Calculated properties

According to MACE-MPA-0 (machine-learned potential), tetragonal Y2FeO4 [I4/mmm] (at 2 GPa) has a volume of 13 Å^3/atom. According to PBEsol+U+SOC, monoclinic C4H12CuN2O4 [P21/c] (at 1 GPa) has a magnetization M of 0.0 μ_B/atom. At the r2SCAN level, orthorhombic Mn2C [Pnnm] shows a density of states within about 0.2 eV of the Fermi energy of 0.444 states/eV per atom, a spin polarization near EF of -13.65 % and a largest on-site spin moment of 2.761 Bohr magnetons. At the MACE-MPA-0 (machine-learned potential) level, Zr3SnN [Cmcm] shows an isotropic shear modulus μ (Hill approximation) of 62.26 GPa, a Young's modulus (Voigt–Reuss–Hill average) of 163.1 GPa, a VRH Poisson's ratio of 0.310, a longitudinal wave velocity of the polycrystalline aggregate of 5.529 km/s, an aggregate shear-wave velocity VS of 2.904 km/s and a Debye temperature ΘD from the average sound velocity of 367.0 K. According to evGW0@r2SCAN, Ba4Sr3MgGe4 [Pm] (on the lattice of Ba4Sr3MgSi4) has a theoretical minimum direct band gap of 0.225 eV. At the SevenNet-l3i5+D3(BJ) (machine-learned potential) level, ScLaAl2O6 [P-3m1] shows a lowest Γ-point phonon frequency excluding acoustic modes (imaginary reported as negative) of 106.2 cm^-1. At the MGGAC level, tetragonal MnFe4Pd2Ni [P4/mmm] shows a density of states within about 0.2 eV of the Fermi energy of 0.638 states/eV per atom, a spin polarization near EF of -59.78 % and a largest on-site spin moment of 3.640 Bohr magnetons. At the Stillinger-Weber (force field) level, rhombohedral CdHg3S2Te2 [R3m] (+1% uniaxial strain along [1-100]) shows an energy relative to the unstrained structure of 0.445 meV per atom and a σ (uniaxial, tension positive) of 0.495 GPa.